| Formula | Space group | Case | Method | Remark | Result |
|---|---|---|---|---|---|
| hydroxyl-terminated wurtzite ZnO(0001) with bridging OH at a surface density of 5.6 nm⁻² | - | N atom (bonded to 2 C and Si, and to Zn of the surface; one of 2 alike) of intact adsorbed SiMe2(NMe2)2, adsorption density 0.92 nm⁻² | HSE06 ΔSCF on r2SCAN+rVV10 geometries | not checked against measurements; the slab has an unscreened polarization field; a bond of the surface opens | N 1s core-electron binding energy shift (ΔCEBE) from N with 2 C and one Si as bonded neighbors in an isolated Me2Si(NMe2)2 molecule -1.35 eV |
| ditantalum nitride | P-3m1 | free-standing (10-10) nanofilm (thickness 0.71 nm), 8 atomic layers, symmetric Ta termination, as-cut d_12 = 0.89 Å to the subsurface Ta layer | RPBE on rescaled r2SCAN geometries | not checked against measurements | E − E_bulk per atom (0 K, μ of excess atoms set to that of metallic Ta) 0.588 eV atom⁻¹; excess energy normalised by nominal surface area (T = 0 K, extra atoms referred to tantalum metal) 2.46 J/m2 |